SrMg2Zn2Ge2 in R-3m by vdW-DF-C09 => electronic density of states near the Fermi level (within about 0.4 eV) 0.234 states/eV per atom